monoclinic ScAsSe2S [P2_1/m] by HSE06 (remark: or more) -> largest principal electron effective mass (HSE06) 50 m0
orthorhombic Ga5AsN6 [Cmc2_1], carriers: electrons by HSE06 (remark: or more) -> largest principal electron effective mass (HSE06) 50 m0